Q: What does DFT (r2SCAN) give for rhombohedral CoLaGe2 in R-3m (remark: the magnetic order is undecided)?
A: The largest atomic magnetic moment is 0.61 Bohr magnetons, the μ0M is 0.07 T, the absolute value of the spin polarization at EF is 24 % and the min(E_non-FM) − EFM is 4 meV per magnetic atom.